Computed values

Q: What does the Bethe-Salpeter equation for an X-ray absorption spectrum (on r²SCAN's bands) give for SiSF8 (space group R3m)?
A: The BSE absorption cross-section at the first S K-edge peak is 1.49 Mb.

Task: estimate the Boltzmann equation in PET-MAD, on a structure that the potential relaxed and DFT didn't result for Au4SnS6 (space group C2/m, #12) (temperature: 300).
Answer: coherence (tunnelling) conductivity normalised to total κL at 300 K (BTE, MLIP force constants) 1.66 %, fraction of the scattering of heat-carrying phonons arising from four-phonon (4ph) processes at 300 K in a Boltzmann transport calculation with a machine learning interatomic potential (MLIP) 10.1 %, cutoff MFP giving half of the total lattice thermal conductivity at 300 K by the BTE with a machine-learned force field 47.7 nm, phonon thermal conductivity along a at 300 K from the BTE with MLIP force constants 2.93 W/m-K, κ_lat along the b axis at 300 K from the phonon Boltzmann equation with a machine-learned potential 7.27 W/m-K and MLIP-based BTE lattice thermal conductivity along c at 300 K 4.56 W/m-K